We ran HSE06 hybrid DFT on the (11-20) surface of NiAuSnSb [P3m1] (4.1 Å thick film) (remark: doubtful) and found that its WF is 4.39 eV.

When K2SBr5Cl [I4mm] is calculated with r2SCAN meta-GGA (remark: doubtful), the direction-averaged hole mass mh (harmonic mean) is 1.031 mₑ.